Computed values

Q: What does LAK on r2SCAN geometries give for an O atom (neighbours Ga at 1.86 Å (which has 4 O), Ga at 1.91 Å (4 O), In at 2.30 Å (5 O); 3.17 Å from the defect) at an O vacancy (charge +1; the missing O was bonded to 1 In and 2 Zn; nearest metals Zn at 2.1 Å, Zn at 2.2 Å, In at 2.2 Å, Zn at 3.5 Å and In at 5.0 Å) in amorphous InGaZnO4 of low density (5.24 g/cm³) (remark: a learned potential made the glass; this form is never the stable one in HSE06)?
A: The s-orbital spin population in the atom's PAW sphere is 0.006 electrons and the on-site p spin magnetisation within the PAW radius is 0.035 electrons.